Calculated properties

Al₂Se₂SrTe₂ (Cccm, orthorhombic), neutral Se_Te, 28-atom cell, from the pure elements / DFT (r2SCAN) / formation energy -0.80 eV
CuNi₉Si₂ (P4/mmm, tetragonal), neutral V_Ni (site 2 of 4), 48-atom cell, from the pure elements / DFT (PBEsol) / formation energy 1.59 eV
PtTaTe₅ (P2₁/m, monoclinic), neutral Taᵢ, 28-atom cell, from the pure elements / DFT (LDA) (remark: doubtful: it includes the strain energy of another functional's geometry) / formation energy 2.12 eV
BeS₂Zn (I4̄2d, tetragonal), neutral V_S, 32-atom cell, from the pure elements / hybrid DFT (HSE06) (remark: doubtful: it includes the strain energy of another functional's geometry) / formation energy 3.92 eV
K3NiO2 (P42/mnm), neutral O interstitial, 24-atom cell, from the pure elements / AM05 (remark: doubtful: it includes the strain energy of another functional's geometry) / formation energy -2.23 eV
Lu₄O₁₂Zr₃ (P1̄, triclinic), neutral Zr_Lu (site 1 of 2), 38-atom cell, from the pure elements / MACE-MPA-0 (machine-learned potential) / formation energy 0.93 eV
Ba₃InO₉Sb₂ (P3̄m1, trigonal), neutral V_Ba (site 1 of 2), 45-atom cell, from the pure elements / MACE-MPA-0 (machine-learned potential) / formation energy 4.83 eV
Ag₅Au₃In₄ (P3m1, trigonal), neutral V_In (site 3 of 4), 48-atom cell, from the pure elements / DFT (r2SCAN) / formation energy 0.08 eV
NbRh₂Zn (I4/mmm, tetragonal), neutral V_Rh, 32-atom cell, from the pure elements / hybrid DFT (HSE06) (remark: doubtful: it includes the strain energy of another functional's geometry) / formation energy 3.19 eV
Ga₂HfPd₃ (P3̄m1, trigonal), neutral V_Ga (next to 3 Ga, 3 Hf and 8 Pd), 36-atom cell, from the pure elements / hybrid DFT (HSE06) (remark: doubtful: it includes the strain energy of another functional's geometry) / formation energy 1.46 eV
AuSbSn₂ (R3̄m, rhombohedral), neutral Sb_Au, 28-atom cell, from the pure elements / DFT (r2SCAN) (remark: doubtful) / formation energy 0.34 eV
CaScSb (P4/nmm), neutral Sb interstitial, 24-atom cell, from the pure elements / GAM (remark: doubtful: it includes the strain energy of another functional's geometry) / formation energy 3.05 eV
LaRu₂Si₂Sr (P4mm, tetragonal), neutral V_Si (site 2 of 2), 24-atom cell, from the pure elements / DFT (LDA) (remark: doubtful: it includes the strain energy of another functional's geometry) / formation energy 3.75 eV
ScZrCu10 (Pmmm), neutral Cu vacancy (site 4 of 5), 24-atom cell, from the pure elements / hybrid DFT (HSE06) (remark: doubtful: it includes the strain energy of another functional's geometry) / formation energy 1.08 eV
CoPd2Ni9 (P4/mmm), neutral Pd vacancy, 48-atom cell, from the pure elements / BEEF-vdW (remark: doubtful: it includes the strain energy of another functional's geometry) / formation energy 1.08 eV
AuCu₂ (P6₃/mmc, hexagonal), neutral V_Cu (12-fold site), 36-atom cell, Cu-rich / BEEF-vdW (remark: doubtful: it includes the strain energy of another functional's geometry) / formation energy 0.06 eV